## outward diffusion of F at the Si-terminated NiSi2(111) surface, 2.0 F atoms/nm², from its most stable site up to 2.58 Å deep to that on the surface
RPBE on rescaled rev-vdW-DF2 geometries results
remark: not checked against measurements; a whole plane shifted sideways, so it may depend on the slab's size; a lower route may have been missed
overall activation energy (no ZPE): 0.73 eV

## the gas-phase dissociative ionization e⁻ + RuI2(CO) → RuI2 + CO⁺ + 2 e⁻
CCSD(T)//ωB97X-D3(BJ) results
remark: not checked against measurements
thermochemical threshold at 0 K: 15.51 eV

## gas-phase reaction TeH(OSiMe3) → Te + SiMe3(OH)
transition-state theory on ωB97M(2)//PBE0-D3(BJ) results
remark: not checked against measurements; the products need a change of spin
base-10 logarithm of the high-pressure limiting rate constant (in s⁻¹) at 200 °C: -5.7
base-10 logarithm of the high-pressure limiting rate constant (in s⁻¹) at 300 °C: -2.4
base-10 logarithm of the high-pressure limiting rate constant (in s⁻¹) at 400 °C: -0.1

## layer of C adatoms on the Mo/N-terminated β-Mo2N(001) surface, slab cell with a surface area of 1.08 nm²
rev-vdW-DF2 results
remark: the surface itself rearranges
WF at 6.5 per nm²: 4.65 eV
average QTAIM (Bader) charge per adsorbate at 6.5 nm⁻²: -1.19 e
WF at 7.4 per nm²: 4.84 eV
average QTAIM (Bader) charge per adsorbate at 7.4 nm⁻²: -1.05 e

## antipolar Pbca Hf0.5Zr0.5O2 (100) slab in vacuum (2 cation layers), Miller indices referred to a 10.0 × 5.2 × 5.1 Å cell, alternating Hf and Zr planes, clean surface
HSE06 on r2SCAN+rVV10 geometries results
remark: not checked against measurements
γ_surf (mean of both faces): 1.7 J m⁻²
E − E(bulk monoclinic P21/c): 1440.6 meV per cation
bulk energy of the parent phase with respect to monoclinic P21/c bulk: 55.4 meV per cation
absolute value of the vacuum-level discontinuity across the film: 0.00 eV

## wurtzite AlN with Mg on 16.7% of the cation sites and Si on 16.7% of the cation sites, (0001) film at +1% biaxial strain, one quasi-random Al32Mg8Si8N48 cell
PBEsol results
remark: the same calculation in r2SCAN+rVV10 missed its lab check
thickness-mode electromechanical coupling coefficient kt²: 10.0 %

## gas-phase reaction MgMe2 + NH3 → MgMe(NH2) + CH4
CCSD(T)//PBE0-D3(BJ) results
remark: not checked against measurements; the barrier from the reactants' complex may be much higher
single-step enthalpy barrier at 298 K from separated reactants: 14.4 kJ/mol

## Mg replacing Al at the 180° (21-30) DW in wurtzite-phase AlN, kinked IDB*, kink spacing 2½ cells, migrating by kink motion, charge state -1, one defect per 123 Å² of wall
PBEsol on r2SCAN+rVV10 geometries results
remark: not checked against measurements; uncorrected for its images' field, which can attract the wall
activation energy of the single wall step that crosses the defect, taken in the easier direction: 1.121 eV
activation energy for the domain wall to step through the defect (harder direction): 1.128 eV
overall migration barrier of the domain wall past the defect in the easier direction: 1.471 eV
maximum cumulative energy rise as the domain wall passes the defect, harder direction: 1.510 eV